| compound | symmetry | system | method | remark | result |
|---|---|---|---|---|---|
| RuClBr2 + Br channel of gas-phase RuClBr3 dissociation | - | - | PBE0-D3(BJ)//ωB97X-D3(BJ) | not checked against measurements | bond dissociation energy at 0 K 2.02 eV |
| cubic BAs | F-43m | interstitial H next to interstitial H, charge 0, C3v symmetry, local vibrational mode: the 5th highest of 6, a bend or wag of H across its bonds to As and B, 2-fold degenerate, in a phonon gap | r2SCAN | its lab check passed, but had no case like this; the cell may be too small | deuterium isotope shift of the vibrational frequency in the harmonic approximation (both defect H atoms replaced by D) -128.7 cm^-1; harmonic H/D frequency ratio with both H atoms of the defect replaced by D 1.293 |